cubic barium aluminum protactinium oxide Ba2AlPaO6 in Fm-3m by r2SCAN → bulk modulus 153 GPa
rhombohedral strontium oxide Sr4O3 in R-3m by r²SCAN+rVV10 → bulk modulus 58 GPa
cubic GeSi4S6 in F-43m by r2SCAN → bulk modulus 38 GPa
hexagonal ordered Sc1.5In0.5N in P63/mmc by r2SCAN → bulk modulus 130 GPa
tetragonal chromium niobium oxide CrNb2O6 in P42/mnm by r2SCAN → bulk modulus 240 GPa
tetragonal intermetallic LuPt2CdBi2 in I-42d by r²SCAN+rVV10 → bulk modulus 103 GPa
tetragonal rhenium gallium germanide ReGa2Ge in P42/mnm by r2SCAN → bulk modulus 134 GPa
orthorhombic NaCdPO4 in Pnma by r²SCAN+rVV10 → bulk modulus 91 GPa
Li4Fe2Cr3V3O16 in Cm by r²SCAN+U → bulk modulus 136 GPa
orthorhombic nickel platinum oxide NiPt3O4 in Fmmm by r²SCAN+U → bulk modulus 188 GPa
trigonal aluminum zirconium nitride Al2Zr5N8 in P-3m1 by r2SCAN → bulk modulus 226 GPa
TiO2(H) by r2SCAN → bulk modulus 110 GPa [observed: TiO2 (phase not stated): bulk modulus = 208 GPa]